Simulation summary

- Mo (molybdenum) (Im-3m), cleavage through a sheet of interstitial C in the (100) plane, Γ_C = 2.52 nm⁻² (1 per 4 primitive 2D cells), cell charge q = 0, cleaved between atomic planes spaced by 1.58 Å: PBEsol on rescaled r²SCAN geometries (remark: not checked against measurements; may be of another magnetic state) change in relaxed cleavage energy per carbon atom (energy of segregation from the crystal to the cleaved surface, negative means embrittlement) -2.54 eV, relative shift of the relaxed separation work from the pure-crystal value -14.7 %, relaxed work of separation W_sep (both surfaces combined) 6.04 J/m^2